crystal & system & method & remark & result \\
\hline
gaseous PtS & name: platinum monosulfide & ωB97X-D3(BJ) & - & Hirshfeld charge on the Pt atom 0.08 e; Hirshfeld charge on the S atom -0.08 e; Hirshfeld spin population on the Pt atom 0.86; Hirshfeld spin population on the S atom 1.14 \\
gaseous PtOCl2⁺ & doublet, cation of: dichlorooxoplatinum & ωB97X-D3(BJ) & - & Hirshfeld charge on the Pt atom 0.79 e; Hirshfeld charge on the O atom -0.01 e; Hirshfeld charge on each Cl atom 0.11 e; Hirshfeld spin population on the Pt atom 0.34; Hirshfeld spin population on the O atom 0.69; Hirshfeld spin population on each Cl atom -0.02 \\
gaseous PtBr3⁺ & singlet, cation of: platinum tribromide & ωB97X-D3(BJ) & - & Hirshfeld charge on the Pt atom 0.57 e; Hirshfeld charge on each Br atom 0.14 e \\
gaseous Pt(MeCp)Me & name: methyl(methylcyclopentadienyl)platinum & ωB97X-D3(BJ) & a ground state's spin is unsure & Hirshfeld charge on the Pt atom 0.24 e; Hirshfeld charge on the methylcyclopentadienyl ligand -0.04 e; Hirshfeld charge on the methyl ligand -0.20 e \\
gaseous Pt(CO)2⁻ & doublet, anion of: dicarbonylplatinum & ωB97X-D3(BJ) & - & Hirshfeld charge on the Pt atom -0.28 e; Hirshfeld charge on each carbonyl ligand -0.36 e; Hirshfeld spin population on the Pt atom 0.18; Hirshfeld spin population on each carbonyl ligand 0.41 \\